Computed values

the Boltzmann equation for a metal (on r2SCAN's electron-phonon coupling, with PBEsol's spin-orbit correction) run on rhombohedral In3ScLiRbTe6 (No. 160), spin-orbit: if heavy finished: phonon-limited electrical resistivity at room temperature (r2SCAN, including any spin-orbit correction) = 72.22 μΩ cm, phonon-limited resistivity at room temperature along the most conductive direction (r2SCAN, with any spin-orbit correction) = 48.67 μΩ cm, ρ_max/ρ_min over directions (r2SCAN, SOC-corrected where applicable) = 45.57, electron λ_mfp (300 K, r2SCAN, any SOC correction applied) = 9.7 nm, τ_Drude (300 K, r2SCAN, SOC-corrected where applicable) = 10.2 fs, electrical resistivity of a square nanowire 8 nm wide at room temperature (r2SCAN, with any SOC correction) = 73.1 μΩ cm
r2SCAN run on pyrite-type RuTe2, temperature: 300 finished: r2SCAN-BTE phonon thermal conductivity at room temperature, maximised over all directions = 17.01 W/(m K), isotopically pure average lattice thermal conductivity at room temperature (r2SCAN, BTE) = 19.34 W/(m K), 4ph scattering rate Γ_4ph normalised by the total rate for heat-carrying modes at room temperature (BTE with r2SCAN force constants) = 5.0 %, cutoff MFP giving half of the total lattice thermal conductivity at room temperature by the BTE with the r2SCAN meta-GGA = 59.1 nm, r2SCAN-BTE κ_l ∥ a at room temperature = 17.01 W/(m K), κ_lat,b (300 K, BTE, r2SCAN) = 17.01 W/(m K)
G₀W₀@r2SCAN run on monoclinic In4Se3S2 (No. 12) finished: inelastic lifetime τ of 2 eV electrons in the G0W0 approximation = 4.2 fs, electron IMFP at 2 eV (G0W0) = 2.3 nm, electron IMFP at 5 eV (G0W0) = 1.1 nm, τ_h at 2 eV (G₀W₀) = 16.2 fs, G0W0 hole inelastic mean free path at 2 eV = 4.5 nm
r2SCAN+rVV10 run on tetragonal AlZnBiSe4 (No. 126), (111) slab (remark: perhaps lowered by a distortion) finished: surface formation energy = 0.41 J/m2
r2SCAN+rVV10 run on tetragonal InCdHgCuS4 (No. 82) finished: ΔH_f = -0.56 eV atom⁻¹
r2SCAN run on hexagonal MoV3N4 (No. 187), (10-10) slab finished: surface formation energy = 2.89 J/m2
HSE06 run on cubic MoF3 (No. 221) finished: HSE06 birefringence at 193 nm = 0.000, refractive index n at 193 nm from the HSE06 band structure = 1.48
r2SCAN run on CaTa2SbO3N3 (R3), (02-21) surface finished: surface formation energy = 0.92 J/m2
r2SCAN run on Th3PaC4 (R-3m) finished: elastic shear modulus = 74 GPa, modulus of elasticity in tension = 191 GPa
Boltzmann equation in PET-MAD, on a structure that the potential relaxed and DFT didn't, with V's mass set to 74.9 run on monoclinic VTaGa2Cs2O9 (No. 11), temperature: 300, mass of: V, mass: 74.9 finished: MLIP-BTE ⟨κ_l⟩ at room temperature with one element assigned a different mass = 1.19 W/(m K), maximum directional κ_lat at room temperature from the phonon BTE with an ML potential and an artificial mass for one element = 1.32 W/(m K), lowest directional κ_L at room temperature from the phonon Boltzmann transport equation using a machine-learning interatomic potential, with one element's mass modified = 1.08 W/(m K), κ_lat anisotropy (max/min) at room temperature from the phonon BTE using an ML potential, with mass substitution on one element = 1.22, mean lattice thermal conductivity κ_l at room temperature from Boltzmann transport using an ML potential, with all elements monoisotopic and one assigned a different mass = 1.19 W/(m K), phonon ⟨Γ/ω⟩ at room temperature (MLIP, BTE, modified mass for one element) = 3.89 %
r2SCAN run on rhombohedral V3Hf2TlO12 (No. 167) finished: magnetic moment per atom = 0.00 μB per atom
r2SCAN run on yttrium aluminum gallium garnet (Al2Ga3Y3O12) finished: density ρ = 5.34 g/cm^3, formation energy with respect to competing phases = -7 meV per atom, atomisation energy per atom = 6.24 eV atom⁻¹
rev-vdW-DF2 run on Be2B3C2N7 (Cm) finished: ΔH_f = -0.91 eV atom⁻¹
r2SCAN run on trigonal Al4ZnP4S (No. 156) finished: magnetic moment per atom = 0.00 μB per atom
DD-r2SCANH with spin-orbit coupling run on NiAs-type MgTe (No. 194) finished: lowest direct band-to-band transition energy minus band gap in DD-r2SCANH = 1.43 eV
HSE06 with spin-orbit coupling run on PbBi2Se4 (R-3m) finished: signed inversion gap at the HSE06 level (positive if normal, negative if inverted) = -0.04 eV, HSE06+SOC band gap = 0.04 eV, topological gap (HSE06) = 0.04 eV